trigonal TlAgTiF6 (P3, No. 143) by DFT (r2SCAN) => electron effective mass for density of states calculations 10 m_0, NC (300 K) 8e+20 per cm³, ΔE to next CB 0.02 eV, hole mass 26 m_0, mdh* 32 m_0, valence-band effective DOS at 300 K 4.6e+21 per cm³
BaSr4Co2N4 (P4/ncc) by DFT (r2SCAN) => electron effective mass for density of states calculations 2.3 m_0, NC (300 K) 8.8e+19 per cm³, spacing of the two lowest conduction bands in the spin channel of the CBM 0.01 eV, mdh* 17 m_0, valence-band effective DOS at 300 K 1.8e+21 per cm³, valence-band separation Ev1 − Ev2 within the VBM spin channel 0.00 eV
monoclinic BaCaMnF7 (P2_1/c, No. 14) by r2SCAN+U => electron effective mass for density of states calculations 19 m_0, NC (300 K) 2e+21 per cm³, spacing of the two lowest conduction bands in the spin channel of the CBM 0.00 eV, hole mass 31 m_0, mdh* 18 m_0, valence-band effective DOS at 300 K 1.9e+21 per cm³
monoclinic Rb3TlU2Te6 (C2/m, No. 12) by r2SCAN+rVV10 => electron effective mass for density of states calculations 12 m_0, NC (300 K) 1e+21 per cm³, spacing of the two lowest conduction bands in the spin channel of the CBM 0.19 eV, hole mass 2.5 m_0, mdh* 2.7 m_0, valence-band effective DOS at 300 K 1.1e+20 per cm³
tetragonal zirconium hydrogen phosphate (I4_1cd, No. 110) by DFT (r2SCAN) => electron effective mass for density of states calculations 1.6 m_0, NC (300 K) 4.9e+19 per cm³, ΔE to next CB 0.04 eV, hole mass 4.6 m_0, mdh* 11 m_0, valence-band effective DOS at 300 K 9e+20 per cm³
monoclinic double perovskite Sr2HoSbO6 by DFT (r2SCAN) => electron effective mass for density of states calculations 0.42 m_0, NC (300 K) 6.8e+18 per cm³, ΔE to next CB 0.23 eV, hole mass 7.0 m_0, mdh* 15 m_0, valence-band effective DOS at 300 K 1.4e+21 per cm³
LiPuF6 (R-3) by DFT (r2SCAN) => electron effective mass for density of states calculations 46 m_0, NC (300 K) 7.9e+21 per cm³, spacing of the two lowest conduction bands in the spin channel of the CBM 0.67 eV, energy distance to the bottom of the conduction band of opposite spin 0.33 eV, hole mass 46 m_0, mdh* 27 m_0
rhombohedral boron phosphide (R-3m, No. 166) by DFT (r2SCAN) => electron effective mass for density of states calculations 1.7 m_0, NC (300 K) 5.8e+19 per cm³, ΔE to next CB 0.29 eV, hole mass 0.28 m_0, mdh* 0.42 m_0, valence-band effective DOS at 300 K 6.9e+18 per cm³